Calculated properties

According to vdW-DF-cx, tetragonal ordered Sc0.25In0.25Al0.5N [P-4m2] (at 5 GPa) has a calculated lowest direct band-gap energy E_dir of 2.299 eV.

At the HSE06 level, Co3N [P6322] (-0.75% uniaxial strain along [0001]) (remark: doubtful) shows a total energy per atom referenced to zero strain of 0.193 meV/atom and a longitudinal stress in uniaxial tension (+) or compression (−) of -0.759 GPa.

According to revTPSS, monoclinic ordered MgSe0.4S0.2Te0.4 [Cm] (remark: doubtful: it includes the strain energy of another functional's geometry) has a mixing energy relative to Mg5Se3Te2 and Mg5S3Te2 in the Imm2 structure of 1.513 meV/atom.

According to vdW-DF-cx, tetragonal magnesium gallium lead nitride MgGa2PbN4 [I-42m] has a m_h* (harmonic average over directions) of 0.250 m₀.

At the r2SCAN+rVV10 level, TiHfSSe3 [P3m1] (at 1 GPa) (remark: without LO-TO splitting) shows a highest optical phonon frequency at Γ of 327 cm⁻¹.

At the HSE06 level, trigonal HgAlSI [P3m1] shows an E_form of -0.7 eV per atom.

According to PET-OMat-S (machine-learned potential), tetragonal intermetallic Al8In [I4/mmm] (remark: without LO-TO splitting) has a highest optical phonon frequency at Γ of 267 cm⁻¹.

According to r2SCAN+D3(BJ)-ATM, monoclinic NbOClBr2 [C2] (-2.4% uniaxial strain along [100]) has a cell volume per atom of 25 Å³/atom.

According to BLYP, HfPtPdZn [I-4m2] has a mean density of states in a window of roughly ±0.2 eV centred on E_F of 0.526 states/eV per atom and a mean magnitude of the group velocity on the Fermi surface of 2.899 10⁵ m/s.

According to r²SCAN, Zn5S2SeTe2 [R3m] (+1.5% uniaxial strain along [1-100]) has a lowest q = 0 optical phonon frequency ν_opt (minus sign if imaginary) of 34.67 cm⁻¹.

According to r2SCAN+D3(BJ), ZrTiSe2S4 [Pm] has a m_h* (harmonic average over directions) of 0.501 m₀, a Γ-point frequency of the computational cell's topmost phonon branch of 572.1 cm⁻¹ and a mixing energy relative to ZrTiS6 and ZrTiSe6 in the Pm structure of 19.13 meV/atom.

At the PBEsol level, trigonal intermetallic Mn2FePt9 [P-3m1] shows a C13 of 165.8 GPa, a C33 of 427.1 GPa, a C44 of 91.77 GPa, a largest local spin magnetic moment μ_spin of 3.766 μB, a Poisson's ratio from the Hill-averaged bulk and shear moduli of 0.318 and a longitudinal wave speed c_L in a polycrystal of 4.646 km s⁻¹.

At the PBEsol level, trigonal intermetallic Cd3Ga2 [P-3m1] shows an E_form of 0.1 eV per atom.

According to LAK, orthorhombic Ag2CdGeS2Se2 [Fmm2] (on the lattice of Ag2CdSiS2Se2) has a calculated lowest direct band-gap energy E_dir of 0.950 eV.

At the r²SCAN level, cubic Cu3PSe4 [P-43m] (-1% biaxial strain in the (001) plane) shows a ρ of 5.481 g/cm3, an avg. NN distance r_NN of 2.342 Å, a smallest first-neighbour distance of copper of 2.376 Å, a distance from copper to the furthest atom in its first coordination sphere of 2.383 Å and a lattice strain perpendicular to the (001) planes of 1.294 %.

According to LAK, tetragonal intermetallic Hf3RuZn2 [P4/mmm] (remark: doubtful: the cell isn't fully relaxed) has a cell volume per atom of 18 Å³/atom.

At the r2SCAN+D3(BJ)+SOC level, double perovskite Sr2AlNbO6 (+4.5% uniaxial strain along [111], other dimensions held) shows a calculated E_gap of 3.3 eV.

According to PBEsol, tetragonal intermetallic RePt3 [I4/mmm] has a lowest q = 0 optical phonon frequency ν_opt (minus sign if imaginary) of 119.8 cm⁻¹, a phonon-limited in-plane resistivity ρ_ab at 300 K of 8.187 micro-ohm cm, an e-ph resistivity at 300 K (I ∥ c) of 19.05 micro-ohm cm, an electron-phonon coupling strength λ of 0.303 and a conduction-electron mean free path at 300 K of 8.116 nm.

According to HSE06, tetragonal lithium indium fluoride Li5InF8 [I-4m2] has a cell volume per atom of 10 Å³/atom.

At the LDA level, orthorhombic RbKIn2PbSn [Imm2] (remark: doubtful) shows a mean density of states in a window of roughly ±0.4 eV centred on E_F of 0.295 states/eV per atom.

At the LAK level, monoclinic tin chloride SnCl3 [C2/m] shows a calculated E_gap of 3.4 eV.

According to HSE03, tetragonal magnesium zinc oxide Mg2ZnO3 [I4/mmm] has a calculated E_gap of 4.0 eV.

At the r2SCAN+D3(BJ)-ATM level, triclinic Cs2K2AgAuSb2 [P-1] (remark: doubtful: it includes the strain energy of another functional's geometry) shows an E_form of -0.6 eV per atom.

According to PET-OMAD-S (machine-learned potential), rock salt AgCl (+1.6% uniaxial strain along [111]) has a total energy per atom referenced to zero strain of 0.209 meV/atom and a longitudinal stress in uniaxial tension (+) or compression (−) of 0.220 GPa.